DFT results

- interstitial H at the Σ7 (321)[-111] symmetric tilt grain boundary in CsCl-type NiAl, solute coverage of 1.09 nm⁻²: DFT (r2SCAN) minimum H-Ni distance 1.68 Å, minimum H-Al distance 1.99 Å, increase in normal expansion over the pure, solute-free grain boundary 0.04 Å
- Co substituting for Si at the (112)[1-10] symmetric tilt grain boundary in C11b MoSi2, 1.22 solute atoms per nm²: r²SCAN + Landauer transport (remark: this method missed its lab check on pure metals' clean boundaries; what a magnetic solute adds depends strongly on the functional; the functionals differ on the solute's moment; may not be converged; sensitive to the cell, as the crystal has few channels) RA_↑ 46.7 fΩ m², spin-down specific resistance 98.6 fΩ m²
- wurtzite-type AlN with neodymium substituted on 16.7% of the cation sites, zero pressure, one Al40Nd8N48 SQS: DFT-LDA (remark: the same calculation in r2SCAN+rVV10 missed its lab check) thickness-mode electromechanical coupling coefficient kt² 6.5 %
- alpha-Al2O3 in R-3c, interstitial Fe, charge -1, spin 1/2, about C1 symmetry, nucleus: Al with 6 O at 1.73 to 2.02 Å, 4.49 Å from the atom with the most spin: hybrid DFT (HSE06) (remark: this charge is never the stable one) ²⁷Al CQ -12.1 MHz, asymmetry parameter η 0.15, Voronoi atomic spin population ρ -0.003 electrons, s-projected spin magnetization within the atom's PAW sphere -0.002 electrons, p-projected spin magnetization within the atom's PAW sphere -0.002 electrons, d-orbital spin population in the atom's PAW sphere -0.001 electrons
- clean Si(001)-2×1 terminated by a monolayer of Ge, reaction As (adatom) + Ge (top layer) → As (top layer) + Ge (adatom) (incorporation of an adatom), cell cross-section 2.36 nm² parallel to the surface: r²SCAN+rVV10 (remark: not checked against measurements) incorporation energy (negative if favorable) -0.53 eV
- a-Ga2O3, Ga atom (bonded to 5 O; to 4 O without the defect; 2.57 Å from the defect) at interstitial H (charge -1; as H on metal; nearest metals Ga at 1.6 Å, Ga at 2.5 Å, Ga at 2.6 Å, Ga at 2.8 Å and Ga at 3.7 Å): HSE06 on r²SCAN geometries (remark: such values missed their lab check; a learned potential made the glass; usually not the lowest form at this charge; includes a lasting rearrangement of the glass) gallium-71 quadrupolar coupling C_Q 13.0 MHz
- protolytic elimination of HBr from NbBr5 + N2H4 to form Nb(NH2NH)Br4 in the gas phase: PBE0-D3(BJ)//ωB97X-D3(BJ) (remark: the same calculation in ωB97M-V missed its lab check on activation energies) H(TS) − ΣH(isolated starting reactants) at 298 K for step 1 of 2 on the singlet path -43.6 kJ/mol
- a 6-atom Co cluster on bare θ-TaN(0001), ending in Ta, lowest heaped or upright form: DFT (PBEsol) shortest Co-Co internuclear distance in the cluster 2.18 Å, distance to the nearest surface Ta atom 2.40 Å, Bader net charge on the supported cluster (positive = electron-deficient) -2.10 e, μ_spin(cluster), Hirshfeld 7.5 μB, cluster–support adhesion energy, E_adh (gas-phase cluster fixed in the adsorbed geometry as reference, positive for binding) 16.63 eV
- elementary step CH2C* + O* → CHC* + OH* on Mo(111): harmonic transition-state theory on r²SCAN+rVV10//rev-vdW-DF2 (remark: the same calculation in rev-vdW-DF2 missed its lab check on barriers) log10 of the forward rate constant in s⁻¹ at 200 °C, per site at unit coverages 4.7, log10 of the forward rate constant in s⁻¹ at 300 °C, per site at unit coverages 6.1, log10 of the forward rate constant in s⁻¹ at 400 °C, per site at unit coverages 7.1, lg(k_rev/s⁻¹) at 300 °C, site-normalised, unit coverages 4.0
- dissociation of aqueous C4H8NO4⁺ into H⁺ and C4H7NO4, ligand, in any protonation state: iminodiacetate: ωB97M-V/SMD//B3LYP-D4 with 12 explicit outer waters plus a DLPNO-CCSD(T) correction found without them (remark: the method's mean absolute error on like measurements is 1.0 log units) acid ionization constant (pK_a) at 25 °C 1.2
- gas-phase dissociation BCl2(NMe2)⁻ → BCl(NMe2)⁻ + Cl: ωB97M-V//ωB97X-D3(BJ) (remark: not checked against measurements; the ion is at best metastable; a dipole-bound anion wouldn't show in this basis) dissociation energy at 0 K 3.91 eV
- Cd–Xe pair (neutral atoms, isolated), ΔE = E_pair − ΣE_atom, lowest electronic state identified: scalar-relativistic r²SCAN (remark: not checked against measurements) E_int at R = 3.75 Å 0.025 eV
- the aqueous cleavage of the Si-C bond of Si(CH3)2(OH)-CH3 (a cluster model of a low-k organosilicate) by OH⁻, 3 further explicit waters, etchant at 1 mol/L, direct path with no adduct: ωB97M-V/SMD//B3LYP-D4 (remark: this method missed its lab check) ΔG of the reactant complex vs. separated reactants (25 °C) 7.4 kJ/mol, Gibbs energy of the transition state relative to the separated reactants (Si-O forms, Si-C breaks and H transfer, 25 °C) 145.1 kJ/mol, ΔGPC relative to isolated reactants (T = 25 °C) -92.7 kJ/mol
- one silver atom incorporated on the titanium sublattice of C54-type TiSi2 at 1.0 Å below the silicon-terminated (111) face, axes chosen so that a < b < c: rev-vdW-DF2 (remark: this method missed its lab check on pure metals; the clean surface is partly reconstructed) substitution energy E_sub (Ag on the Ti site, elemental solid reference states) 2.25 eV, solute segregation energy (zero at the corresponding site 4.7 Å deep, negative where this site is more stable) -1.17 eV
- SrZn2 in Imma, r2SCAN structure, axes a < c < b: LAK G/A (ballistic) across (001) 0.377 ×10¹⁵ S/m², G/A (ballistic) across (100) 0.374 ×10¹⁵ S/m², G/A (ballistic) across (010) 0.389 ×10¹⁵ S/m², G/A (ballistic) across (110) 0.377 ×10¹⁵ S/m², G/A (ballistic) across (101) 0.382 ×10¹⁵ S/m², G/A (ballistic) across (011) 0.382 ×10¹⁵ S/m²
- diamond cubic silicon, substitutional Ge impurity complexed with a substitutional N impurity (GeSi–NSi), charge -1, atom: Ge with 3 Si at 2.38 to 2.39 Å and 1 N at 3.02 Å, part of the defect: HSE06 ΔSCF on r²SCAN geometries (remark: such values missed their lab check; one k-point can split like atoms by about 0.3 eV) ΔEB(Ge 2p) relative to Ge_Si (q = 0) -1.29 eV
- the gas-phase dissociation SnMe3(CH2SiMe3) → SnMe2(CH2SiMe3) + CH3: PBE0-D3(BJ)//ωB97X-D3(BJ) (remark: not checked against measurements) ΔE_diss(0 K) 2.87 eV
- polar orthorhombic Hf0.5Zr0.5O2 with Ge substituting for 6.25% of the cations, biaxially strained (0%) (001) film, one Hf15Zr15Ge2O64 special quasi-random supercell, monodomain state, direction 1 the long axis and direction 3 the polar axis, with P measured from fluorite: DFT-LDA (remark: not checked against measurements) piezoelectric stress constant e33 -1.76 C/m², piezoelectric stress constant e31 -1.82 C/m², piezoelectric stress constant e32 -1.72 C/m², piezoelectric stress constant e15 -0.29 C/m², piezoelectric stress constant e24 0.85 C/m²
- hydroxylated α-cristobalite SiO2(101) (single silanols, 4.9 OH/nm²), band of the antisymmetric deformation of CH3 bonded to O (mixed with the antisymmetric deformation of CH3 bonded to C; 2 modes per cell) at the reacting site after the step O-H* + Hf(MeCp)2Me(OMe) → O-Hf(MeCp)2(OMe)* + CH4, cell covering 1.6 square nanometres: DFT (PBEsol) (remark: such values missed their lab check in r2SCAN+rVV10; the product may have lower forms) harmonic freq. (intensity-weighted avg.) 1424 1/cm
- vacancy-compensated 12.5 cation% Y-doped ZrO2 in the polar Pca21 structure (3.12% of O sites vacant, layer-by-layer dopant filling of adjoining cation planes stacked along a), cell and ions relaxed to zero stress, Zr28Y4O62 cell, single-domain state, 1 along the long axis, 3 along P measured from the fluorite phase: DFT (PBEsol) (remark: not checked against measurements; the polar phase is strongly distorted) piezoelectric charge constant d33 -1.2 pm/V, piezoelectric charge constant d31 0.2 pm/V, piezoelectric charge constant d32 -2.0 pm/V, piezoelectric charge constant d15 1.1 pm/V, piezoelectric charge constant d24 16.7 pm/V, d33,f (clamped film, along c) -1.87 pm/V
- Ru_1 on Ir(100): DFT (PBEsol) (remark: the same calculation in r2SCAN+rVV10 missed its lab check on barriers) lowest hopping diffusion barrier 1.165 eV, exchange diffusion barrier with a surface atom 0.933 eV
- *Al(CH3)2 + *IrCl(CO)3 → *Al(CH3)2Cl + *Ir(CO)3 on the mixed Al/Ir-terminated IrAl(110) surface: rev-vdW-DF2 (remark: this method puts whole depositions too far uphill) ΔEr (each adsorbed species calculated separately) -0.86 eV
- H substituting for O in amorphous Al2O3 sandwiched between Ru(0001) electrodes, mixed Al/Ru site (2 Al, 1 Ru), 1.1 Å from the electrode's outermost plane at interface 1, 10.5×10¹³ cm⁻²: DFT (PBEsol) (remark: one site in one model; the defect moves or rebonds away from this site; not checked against measurements) formation energy at the Fermi energy of the electrode, using H2 and O2 molecules as chemical potential references 2.96 eV
- the gas-phase abstraction Ni(tmeda)Cl2 + H → Ni(CH3N(CH2)CH2CH2N(CH3)CH3)Cl2 + H2, tmeda: tetramethylethylenediamine: ωB97X-D3(BJ) (remark: spin-contaminated) activation entropy ΔS‡ at 298 K and 1 bar for the doublet pathway from isolated reactants -110.3 J/(mol K), ΔZPVE from the separated reactants to the doublet TS 5.4 kJ/mol